Simulation summary

We ran LDA on Cu replacing Co (Cu(Co)) in Ga4CoBa [Pmma, orthorhombic] (1 out of 4) (remark: doubtful: it includes the strain energy of another functional's geometry) and found that its substitution energy is 0.6 eV.
We ran rVV10 on an atomically thin sheet of AlPSe3 [R3, rhombohedral] (number of layers: 4) (remark: doubtful) and found that its EA is 4.4 eV.
We ran PBEsol on SnCuNb [Pnma, orthorhombic] and found that its density of electronic states g(E) within roughly 0.4 eV on either side of the Fermi level is 0.337 states/eV per atom.
We ran PBEsol on the La2MgSiO6(100) surface [I4/m, tetragonal] (8.0 Å thick film) and found that its surface energy γ is 1.2 J/m².
When the AlCoIrHf(110) surface [F-43m, cubic] (6.5 Å thick film) is calculated with LDA, the magnetic moment per atom is 0.0 Bohr magnetons per atom.
We ran r2SCAN on the (110) surface of Zr5VRu4 [P4/mmm] (9.1 Å film) (remark: doubtful) and found that its calculated E_gap is 0.0 eV.
We ran r2SCAN on a substitutional Ge impurity (Ge(Al)) (site 1 of 2) in Al [P4132, cubic] (1 out of 40) (remark: doubtful) and found that its density of electronic states g(E) within roughly 0.4 eV on either side of the Fermi level is 0.364 states/eV per atom.
When the KCsO(001) surface [C2/m, monoclinic] (6.8 Å thick film) is calculated with GAM, the VBM depth below vacuum is 2.1 eV.
When the ZnTi(101) surface [P4/mmm, tetragonal] (13.5 Å thick film) is calculated with LDA (remark: doubtful: it includes the strain energy of another functional's geometry), the surface energy γ is 2.1 J/m².
When Zn3Cd3S4Se2 [Cm, monoclinic] is calculated with r2SCANh, the calculated E_gap is 2.2 eV.
When AgAuSb2Te2 [Cm] is calculated with MS0, the V/N is 27 Å³/atom.
When a neutral Se-on-Si antisite (next to 2 Se and 2 Si) in a sheet of Si2Se (24-atom cell) is calculated with HSE06 (remark: doubtful), the EA is 4.6 eV.
When BaMg2Bi2 [I4/mmm] is calculated with r2SCAN+SOC, the calculated highest occupied to lowest unoccupied eigenvalue gap is 0.144 eV.
We ran HSE06 on Sn replacing Al (Sn(Al)) (site 1 of 2) in Al3Ba2 [P-1, triclinic] (1 out of 18) and found that its substitution energy is -0.6 eV.
When In3AlAsSb3 [Cm, monoclinic] is calculated with MACE-MPA-0 (machine-learned potential), the polycrystalline longitudinal sound velocity is 3.708 km s⁻¹, the speed of sound (shear waves, polycrystal) is 1.933 km s⁻¹ and the Debye temperature (elastic) is 201.3 K.
When Cs2TlH3F6 [C2/m] is calculated with HSE06 (remark: doubtful: it includes the strain energy of another functional's geometry), the mixing energy relative to CsHF2 and TlHF2 in the R-3m structure is 0.082 meV atom⁻¹.
We ran PET-OMat-S (machine-learned potential) on a neutral Sc monovacancy (V(Sc)) in Sc6Mg2C [Fm-3m, cubic] (relative to the pure elements, supercell of 36 atoms) and found that its defect formation enthalpy ΔHf is 2.1 eV.
We ran PBEsol on Zn2IrMg [Fmmm, orthorhombic] and found that its density of electronic states g(E) within roughly 0.4 eV on either side of the Fermi level is 0.352 states/eV per atom.
When N replacing O (N(O)) (next to 1 H and 1 P) in ferroelectric RbH2PO4 (1 out of 16) is calculated with DD-r2SCANH, the calculated highest occupied to lowest unoccupied eigenvalue gap is 7.102 eV, the net spin magnetisation per cell is 1 Bohr magnetons and the largest local magnetic moment (spin contribution) is 0.309 Bohr magnetons.
When Cd substituting for Mg in MgAu5Ag2 [C2/m] (1 in 4) is calculated with r2SCAN, the substitution energy is 1.0 eV.
We ran MS1 on a sheet of BiSbSeTe2 (remark: doubtful) and found that its VBM depth below vacuum is 5.2 eV.
We ran r2SCAN on the (111) surface of Cs2UBr6 [Fm-3m] (19.1 Å film) and found that its largest local magnetic moment (spin contribution) is 2.088 Bohr magnetons.
We ran r2SCAN on Ta4BaO6 [P4/mmm, tetragonal] and found that its density of electronic states g(E) within roughly 0.4 eV on either side of the Fermi level is 0.183 states/eV per atom.
When SnGeTe4 [I-4, tetragonal] is calculated with PBEsol, the formation enthalpy is 0.0 eV/atom.